Computed values

| compound | symmetry | case | theory | remark | result |
|---|---|---|---|---|---|
| one adsorbed tungsten atom at a step with a triangular microfacet (B type) on the (111) surface of copper | - | - | RPBE | the same calculation in r2SCAN+rVV10 missed its lab check on barriers; the adatom is metastable, as it's lower once it enters or rearranges the surface; functionals disagree on its spin | hopping barrier on the upper terrace 0.029 eV; hopping barrier along the step's foot 0.275 eV; barrier for descending the step by a hop, from its upper edge 0.682 eV; Ehrlich-Schwoebel barrier by a hop (descent saddle less terrace saddle) 0.601 eV; barrier for descending the step by exchange, from its upper edge 0.001 eV; Ehrlich-Schwoebel barrier by exchange (descent saddle less terrace saddle) -0.080 eV |
| otherwise clean GaAs(110) under −3.0% in-plane strain | - | reaction H* + H* → H2(g) (recombinative desorption) at two bonded surface atoms (Ga-H and As-H), surface cell area 1.27 nm² | rev-vdW-DF2//r2SCAN+rVV10 | not checked against measurements | reaction energy (to the separated products) -0.05 eV; reaction energy (to the adsorbed products, before desorption) -0.10 eV; desorption energy of the gaseous product 0.04 eV |
| amorphous indium zinc oxide with an atomic In:Zn ratio of 1:1 | - | O atom (bonded to 3 In and 1 Zn; 3.76 Å from the defect) at an O vacancy (charge 0; the missing O was bonded to 2 In and 2 Zn; nearest metals In at 1.7 Å, In at 2.0 Å, Zn at 2.1 Å, Zn at 2.5 Å and In at 3.6 Å) | HSE06 on r2SCAN geometries | such values missed their lab check; a learned potential made the glass | quadrupole coupling C_Q of ¹⁷O -2.02 MHz |
| *CH<sub>2</sub>CH + *O → *C<sub>2</sub>H<sub>2</sub> + *OH on Rh(100) | - | - | optB88-vdW//rev-vdW-DF2 | not checked against measurements | reaction energy (each species adsorbed separately) -0.66 eV |
| 4H-SiC | No. 186 | Ca substituting for Si (Ca<sub>Si</sub>), 4H polytype, charge +1, spin 3/2, on the quasi-cubic site of Si, about Cs symmetry, nucleus: C with 4 Si at 1.86 to 1.90 Å, 5.54 Å from the atom with the most spin, mean of 2 alike | r2SCAN on HSE06 geometries | a state with opposed spins is lower; the ground state is unsure; in a test radical the isotropic part was over 25% off the all-electron value | isotropic ¹³C hyperfine coupling a 4.60 MHz; axial ¹³C hyperfine coupling b (A∥ = a + 2b) 2.51 MHz |
| molybdenite (MoS<sub>2</sub>) | No. 194 | vacancy–Ti defect pair (V<sub>S</sub>–Ti<sub>Mo</sub>), 2H polytype, at the measured lattice, charge -2, atom: S with 1 Ti at 2.37 Å and 2 Mo at 2.37 Å, 2.4 Å from the defect | r2SCAN ΔSCF | such values missed their lab check, which had only other elements | core-level S 2p binding-energy shift (relative to the perfect crystal) -1.35 eV; initial-state part of the S 2p shift (relative to the perfect crystal) -1.41 eV; final-state (screening) part of the S 2p shift (relative to the perfect crystal) 0.06 eV |
| amorphous indium gallium zinc oxide with an atomic ratio of In:Ga:Zn = 4:1:1 | - | In atom (bonded to 5 O; 3.92 Å from the defect) at an O vacancy holding two H (charge +2; as one H on metal and a hydroxyl; the missing O was bonded to 3 In and 1 Zn; nearest metals In at 2.1 Å, In at 2.3 Å, Zn at 2.3 Å, In at 2.6 Å and Ga at 3.3 Å) | DFT-r2SCAN | not checked against measurements; a learned potential made the glass; without the cell's charged background, about 0.2 eV higher per unit of positive charge; with the core hole its sign may differ | initial-state In 1s binding-energy shift (relative to its element's mean in the defect-free film) 0.30 eV; initial-state In 1s binding-energy shift (relative to the same atom without the defect) 0.07 eV |
| Y/Nb co-doped orthorhombic Pbcn HfO<sub>2</sub> with 6.25% Y and 6.25% Nb on the cation sites | - | epitaxial constraint: polar phase (001), biaxial strain -2%, orientation of lowest energy for this phase, 1 SQS, Hf<sub>28</sub>Y<sub>2</sub>Nb<sub>2</sub>O<sub>64</sub> | r2SCAN+rVV10 | not checked against measurements | energy relative to the polar Pca21 film 27.5 meV per formula unit |
| vacancy of Sn beside an adatom of H in free-standing monolayer 1T-SnS2 | - | - | r2SCAN+rVV10 | the same atoms are lower as another defect; such values missed their lab check | transition level above valence band (+2/+1) -0.69 eV; transition level below conduction band (+2/+1) 2.64 eV; transition level relative to the vacuum level (+2/+1) -7.80 eV |
| Cd single atom on freestanding graphene with a one-hexagon pore whose 6 edge atoms are singly passivated by F | - | - | rev-vdW-DF2 on r2SCAN+rVV10 geometries | the same calculation in r2SCAN+rVV10 missed its lab check | energy relative to the free atom (at the transition state for passing through) 2.98 eV; energy relative to an adatom on the pristine sheet (at the transition state for passing through) 3.12 eV |
| AlN | No. 186 | decohesion at a (10-10) layer of zinc atoms substituting for aluminum, wurtzite, 1.62 Zn atoms/nm² (1 per 4 primitive surface cells), charge-neutral supercell, cleaved across an interlayer spacing of 1.79 Å, both faces terminated by Al and N | PBEsol on rescaled r2SCAN geometries | not checked against measurements; may depend on the slab's thickness | change in the relaxed work of separation per Zn atom (its segregation energy from the crystal to the new surface, negative if it embrittles) -1.45 eV; relative change in the relaxed work of separation (from the pure crystal's) -8.0 %; relaxed work of separation (both faces together) 4.32 J/m² |
| monoclinic Ga<sub>2</sub>O<sub>3</sub> | - | Sb substituting for Ga (Sb<sub>Ga</sub>), charge +1, spin 1/2, on the Ga site with 6 O at a mean 2.00 Å, about Cs symmetry, nucleus: O with 2 Ga at 1.85 Å and 1 Sb at 2.07 Å, 2.07 Å from the atom with the most spin | r2SCAN on HSE06 geometries | this charge is never the stable one; in a test radical the isotropic part was over 25% off the all-electron value | isotropic ¹⁷O hyperfine coupling a -153 MHz; axial ¹⁷O hyperfine coupling b (A∥ = a + 2b) -12.8 MHz |
| ZrO<sub>2</sub> | No. 14 | monoclinic baddeleyite phase, a < b < c, β = 99°, sheared on the (110) plane in the [00-1] direction, other stresses relaxed to zero | DFT-r2SCAN | - | distance between the Zr-O neighbours that the load stretches most (at 0% shear strain) 2.266 Å; distance between the Zr-O neighbours that the load stretches most (at 1.4% shear strain) 2.284 Å; distance between the Zr-O neighbours that the load stretches most (at 3.5% shear strain) 2.314 Å; distance between the Zr-O neighbours that the load stretches most (at 7% shear strain) 2.378 Å; distance between the Zr-O neighbours that the load stretches most (at 8.8% shear strain) 2.423 Å; distance between the Zr-O neighbours that the load stretches most (at 10.5% shear strain) 2.501 Å |
| clean Al(111) + 10.9 Br/nm² | - | recoil ejection of AlBr2 from the surface, surface-normal impulse toward the vacuum on all of AlBr<sub>2</sub>, linked to the slab by 2 Al–Br bonds, its Al located 2.06 Å below the uppermost atom, 0.83 nm² cell at 0 K | r2SCAN molecular dynamics | this method missed its lab check on differences between elements' cohesive energies; may be off, as the trajectory didn't conserve energy well; may be lower, as a weaker kick's trajectory was cut short; the threshold for a recoil of one of its atoms alone could be quite different | threshold recoil energy (at which the Al leaves as AlBr3) 1.80 eV |
| clean Si(100)-p(2×2) with buckled dimers | - | band of the Si-Cl stretch of Cl bonded to Si (one mode per cell) at the reacting site after the step MoO2Cl2 → MoO2Cl* + Cl*, 1.2 nm² supercell | rev-vdW-DF2 | the product may have lower forms | mean length of the stretching bonds 2.091 Å |
| bare Mo(110) | - | band of the antisymmetric deformation of CH3 bonded to Ga (2 modes per cell) at the reacting site after the step GaMe3 → GaMe2* + Me*, 1.1 nm² cell | DFT-PBEsol | such values missed their lab check in r2SCAN+rVV10; the product may have lower forms | harmonic wavenumber (intensity-weighted mean) 1371 cm-1 |
| isolated Mn adatom at the A step of stepped Os(0001) (square microfacet) | - | - | r2SCAN+rVV10 | this method missed its lab check on metal adatoms | adsorption energy at the step's foot, from the free atom (negative if bound) -4.813 eV |
| zinc-blende CdTe | F-43m | vacancy of Te next to interstitial H, charge -1 | DFT-r2SCAN | such values missed their lab check, which had only other elements | initial-state Cd 3d binding-energy shift from the perfect crystal (mean over 2 atoms 4.9 Å from the defect's centre) -0.21 eV; initial-state Te 3d binding-energy shift from the perfect crystal (mean over 4 atoms 5.2 Å from the defect's centre) -0.42 eV; initial-state Cd 3d binding-energy shift from the perfect crystal (mean over 2 atoms 6.2 Å from the defect's centre) -0.33 eV |
| alpha-quartz GeO<sub>2</sub> | No. 152 | Mg substituting for Ge (Mg<sub>Ge</sub>), charge +2, spin 2, about C1 symmetry, nucleus: Mg with 5 O at 2.00 to 2.24 Å, part of the defect, 3.42 Å from the atom with the most spin | r2SCAN on HSE06 geometries | a lower, rearranged state exists; the ground state is unsure; the isotropic part lacks core polarization | isotropic ²⁵Mg hyperfine coupling a 2.20 MHz; axial ²⁵Mg hyperfine coupling b (A∥ = a + 2b) 0.04 MHz |
| hydroxylated α-cristobalite SiO<sub>2</sub>(101) (single silanols, 4.9 OH/nm²) | - | N atom (in C2H6GaN; bonded to 2 C and Ga; accepting an H bond from O) of the adsorbed product of the step O-Ga(NMe2)2* + H → O-Ga(NMe2)* + HNMe2 (earlier: Ga(NMe2)3 monomer binds at O-H and loses NMe2 as HNMe2), adsorbate coverage of 0.61 per nm² | HSE06 ΔSCF on r2SCAN+rVV10 geometries | its lab check passed, but had no case like this; the product may have lower forms | core-level N 1s binding energy (from the vacuum level of the adsorbate-free surface, calibrated to one measured line) 404.05 eV |
| outward transport of fluorine atoms at the ZrSi<sub>2</sub> (021) facet terminated by silicon | - | axes c < a < b, the most weakly bound atom of an adsorbed layer of 4.9 F atoms/nm² (3 per cell), with the others left on the surface, from its most stable site up to 2.58 Å deep to that on the surface | RPBE on rescaled rev-vdW-DF2 geometries | not checked against measurements; metastable, as a structure with another adatom moved lies lower; the saddle leads to a state with another adatom moved; not the effective barrier, as the route passes a lower minimum that would trap the atom | energy of the saddle point relative to the starting site (without zero-point energy) 0.74 eV |
| C interstitial near the Al<sub>2</sub>O<sub>3</sub>/4H-SiC(0001) interface | - | 0.7 Å into the amorphous Al2O3 from interface 1, the Si face, (0001), of 4H-SiC against Al2O3, bonded to 1 C + 3 Si at charge +2, bonded to 4 Si at charge -2, Fermi level at the VBM of 4H-SiC, against graphite | DFT-r2SCAN | one site in one model; includes a wider rearrangement of the stack; the defect moves or rebonds away from this site; not converged with the cell's size; not checked against measurements | formation energy (charge -1) 6.34 eV; formation energy (charge -2) 6.99 eV |
| CaMgSi<sub>2</sub>O<sub>6</sub> glass | - | reaction Ca-O + NH3 → Ca-NH2 + H-O of one molecule with one Ca-O bond, one 2.31 Å target bond screened for a low TS and a low product, attacked Ca coordinated by 6 O, leaving O coordinated by 1 Si and 2 Ca at 108° and 132° to the bond | r2SCAN+rVV10 | a learned potential made the glass; other bonds change too | zero-point correction to the energy of the molecule beside the bond before it reacts (relative to the free gas and the empty glass) 0.15 eV |
| tetragonal (P42/nmc) Hf0.25Zr0.75O2 with La on 6.25% of the cation sites and compensating vacancies on 1.56% of the O sites | - | stress-free, one quasi-random Zr23Hf7La2O63 cell | DFT (LDA) | not checked against measurements | mean optical permittivity 5.44 |
| bare InAs(001)-β2(2×4) | - | reaction SiH4(g) → SiH3* + H* (dissociative adsorption; SiH3 goes to the As atom and H to the In atom) at a threefold atom at the trench's edge and the dimer atom that it bears (bare In and bare As), surface cell area 2.96 nm² | transition-state theory on RPBE//r2SCAN+rVV10 | r2SCAN+rVV10 missed its lab check on barriers | log10 of the rate of crossing the barrier in s⁻¹ (from the gas at 1 Torr, per free site, 400 °C) -6.8; log10 of the rate of crossing the barrier in s⁻¹ (from the gas at 1 Torr, per free site, 550 °C) -4.9; log10 of the rate of crossing the barrier in s⁻¹ (from the gas at 1 Torr, per free site, 700 °C) -3.6 |
| zinc-blende GaP | - | H–Cd defect pair (H<sub>i</sub>–Cd<sub>Ga</sub>), charge -1, spin 1/2, about C3v symmetry, nucleus: P with 1 H at 1.51 Å, 3 Ga at 2.35 to 2.36 Å and 1 Cd at 2.68 Å, 1.51 Å from the atom with the most spin | DFT-HSE06 | this charge is never the stable one | net spin on the atom (in its Voronoi cell) 0.123 electrons; net s spin on the atom (in its PAW sphere) -0.004 electrons; net p spin on the atom (in its PAW sphere) 0.002 electrons; net d spin on the atom (in its PAW sphere) 0.040 electrons |
| In<sub>2</sub>O<sub>3</sub> in the amorphous phase | - | O atom (bonded to 4 In; 2.78 Å from the defect) at an O vacancy (charge +2; the missing O was bonded to 4 In; nearest metals In at 2.1 Å, In at 2.3 Å, In at 2.6 Å, In at 2.7 Å and In at 3.3 Å) | DFT-r2SCAN | such values missed their lab check; a learned potential made the glass | quadrupole coupling C_Q of ¹⁷O 3.05 MHz; field-gradient asymmetry η 0.28 |
| solid Mo(C11H19N2)4 (C11H19N2 has SMILES CC(C)(C)c1cc(C(C)(C)C)[n-]n1) | - | molecular crystal, sp. gr. C2/c, Z(primitive) = 2 | PBE0-D4//rev-vdW-DF2 | the same calculation in rev-vdW-DF2 missed its lab check on differences between like compounds | static sublimation energy (no vibrations) 154.0 kJ/mol; sublimation enthalpy at 298 K (estimated as the static energy minus 2RT) 149.1 kJ/mol; D4 dispersion part of the static sublimation energy 193.9 kJ/mol |
| h-BN | No. 194 | B–Al defect pair (B<sub>N</sub>–Al<sub>B</sub>), at the measured lattice, charge +1, spin 1/2, about Cs symmetry, nucleus: N with 3 B at 1.45 Å, 3.13 Å from the atom with the most spin | DFT-HSE06 | - | net p spin on the atom (in its PAW sphere) 0.009 electrons |
| clausthalite (PbSe) | - | As substituting for Pb (As<sub>Pb</sub>) | DD-RSH-CAM + a hydrogenic model with r2SCAN's band mass | spin-orbit coupling matters here, and is left out; this method missed its lab check | transition level above valence band (+1/0) 0.54 eV; transition level below conduction band (+1/0) 0.00 eV |
| amorphous indium gallium zinc oxide with an atomic ratio of In:Ga:Zn = 2:3:1 | - | Ga atom (bonded to 5 O; 3.93 Å from the defect) at an O vacancy (charge +2; the missing O was bonded to 2 Ga and 1 Zn; nearest metals Ga at 1.7 Å, Ga at 2.3 Å, Zn at 2.5 Å, Ga at 3.4 Å and Zn at 3.7 Å) | LAK on r2SCAN geometries | such values missed their lab check; a learned potential made the glass; includes a lasting rearrangement of the glass | quadrupole coupling C_Q of ⁷¹Ga -7.6 MHz |
| Ti on free-standing pristine 1L 1H-WSe<sub>2</sub> under +4% biaxial strain (tensile) | - | - | r2SCAN+rVV10 | not checked against measurements; may not be converged; a trap on the path costs more to leave; assumes that the spin changes freely | barrier to pass through the sheet from where it lands 0.28 eV |